Compound	Space group	Functional	Volume per atom [A^3/atom]
Cu4 Si2 Zr1	P4₂/mnm	r2SCAN	13.4
As1 Co1 Mn1	Pnma	r2SCAN	13.3
Pm6ZnS4	Cmcm	r²SCAN+rVV10	25.0
Fe2 Hf1 Si2	Pbcm	r2SCAN	13.2
Hg1 In4 Na1	Cmmm	r2SCAN	25.4
O6 Sc3 V1	Ia3̄	r²SCAN+U	11.5
Ca1 Cu4 Ga1	P6̄m2	r2SCAN	15.3
Ca4 S1 Te3	R3m	r2SCAN	40.6